Computed values

r²SCAN+rVV10 gives Li2CaGeO4 (I-42m, no. 121) a field-gradient asymmetry (V_xx − V_yy)/V_zz at the Li nucleus of 0.00 and a ⁷Li QCC of 0.295 MHz.